TASK run on N vacancy near the interface of SiO2 on Si3N4 (model 2), d = 2.2 Å from interface 2 into a-Si₃N₄, local coordination 3 × Si (remark: one site in one model; the glass itself may hold the carrier; the defect moves or rebonds away from this site; the same calculation in HSE06 missed its lab check) finished: thermodynamic transition level ε(-1/-3) relative to the valence band maximum of amorphous Si₃N₄ = 3.82 eV